DFT results

HfZrBr8 (P2) by DFT (PBE) (remark: doubtful: it includes the strain energy of another functional's geometry) -> formation energy per atom -1.53 eV atom⁻¹
ScBiAl2O6 (P4/mmm, No. 123) by DFT-LDA -> formation energy per atom -2.87 eV atom⁻¹
In4Te2SeS (P3m1) by PBE+rVV10L (remark: doubtful: it includes the strain energy of another functional's geometry) -> formation energy per atom -0.37 eV atom⁻¹
La2Ag2Zr3O10 (I4/mmm, No. 139) by DFT-LDA -> formation energy per atom -3.01 eV atom⁻¹
NbRu2Al (Fm-3m, No. 225) by MACE-MPA-0 (machine-learned potential) -> formation energy per atom -0.63 eV atom⁻¹
Na2Mn2AsSb (P4mm, No. 99) by r2SCAN meta-GGA (remark: not the ground state; doubtful: it includes the strain energy of another functional's geometry) -> formation energy per atom -0.31 eV atom⁻¹
PdCuAl2 (P-3m1, No. 164) by AM05 -> formation energy per atom -0.28 eV atom⁻¹
In2Ga2AsSb3 (Pmm2, No. 25) by DFT (PBEsol) -> formation energy per atom -0.10 eV atom⁻¹
Sr2HfTiO6 (Amm2) by DFT (PBE) -> formation energy per atom -3.21 eV atom⁻¹
GaAl4As4Bi (R3m, No. 160) by MACE-MPA-0 (machine-learned potential) -> formation energy per atom -0.34 eV atom⁻¹
Ta2CS (Amm2, No. 38) by PET-OMat-S (machine-learned potential) -> formation energy per atom -0.27 eV atom⁻¹
GeSiC (P3m1, No. 156) by DFT (PBE) (remark: doubtful: it includes the strain energy of another functional's geometry) -> formation energy per atom 0.41 eV atom⁻¹
germanium carbide (P-6m2, No. 187) by DFT (PBE) -> formation energy per atom 1.54 eV atom⁻¹
Ta2NbN3 (P-62m, No. 189) by PET-OMat-S (machine-learned potential) -> formation energy per atom -1.17 eV atom⁻¹
Al2B2N3P (Amm2) by MACE-MPA-0 (machine-learned potential) -> formation energy per atom -0.53 eV atom⁻¹
La2Y2Lu2O9 (P3m1, No. 156) by r2SCAN meta-GGA -> formation energy per atom -3.72 eV atom⁻¹
carborundum (P3m1, No. 156) by r2SCAN+rVV10 (remark: doubtful: it includes the strain energy of another functional's geometry) -> formation energy per atom 0.52 eV atom⁻¹ [lab value: SiC (β, cubic, F-43m): formation enthalpy -65.3 kJ/mol (298 K)]
LaScFe4 (F-43m, No. 216) by DFT (PBEsol) -> formation energy per atom -0.03 eV atom⁻¹
MoZrCrN3 (P3m1, No. 156) by MACE-MPA-0 (machine-learned potential) (remark: not the ground state) -> formation energy per atom -0.75 eV atom⁻¹
KH2PO3S (Cm, No. 8) by SevenNet-l3i5+D3(BJ) (machine-learned potential) -> formation energy per atom -1.58 eV atom⁻¹
Li2MgNiF7 (Imma) by PBE+U -> formation energy per atom -2.85 eV atom⁻¹
Mg7S3Se2Te2 (Imm2, No. 44) by DFT (PBE) -> formation energy per atom -1.19 eV atom⁻¹
indium trifluoride (Fm-3m, No. 225) by DFT (PBEsol) -> formation energy per atom -2.01 eV atom⁻¹ [lab value: InF3 (R-3c): formation enthalpy -1189 kJ/mol, or -3.081 eV/atom]
Ba2MnNiO6 (P4/mmm, No. 123) by SCAN (remark: doubtful: it includes the strain energy of another functional's geometry) -> formation energy per atom -2.13 eV atom⁻¹
Ga3AlPAs3 (Cm) by r2SCAN meta-GGA (remark: doubtful: it includes the strain energy of another functional's geometry) -> formation energy per atom -0.51 eV atom⁻¹
ZrTaNb2N4 (P-6m2) by rev-vdW-DF2 -> formation energy per atom -1.49 eV atom⁻¹
Zr6CN3 (R3, No. 146) by r2SCAN meta-GGA -> formation energy per atom -1.41 eV atom⁻¹
W3GeSi5 (Fmm2, No. 42) by DFT (PBEsol) (remark: doubtful: it includes the strain energy of another functional's geometry) -> formation energy per atom -0.36 eV atom⁻¹
Pb2CO2 (I-4m2, No. 119) by MACE-MPA-0+D3(BJ) (machine-learned potential) -> formation energy per atom 0.12 eV atom⁻¹
Hf4ZnPbC2 (P-6m2, No. 187) by MS2 (remark: doubtful: it includes the strain energy of another functional's geometry) -> formation energy per atom -0.63 eV atom⁻¹
half-Heusler TiNiSi by DFT (PBEsol) -> formation energy per atom -0.82 eV atom⁻¹
HfPd2NiSi4 (Pm, No. 6) by DFT (PBEsol) -> formation energy per atom -0.47 eV atom⁻¹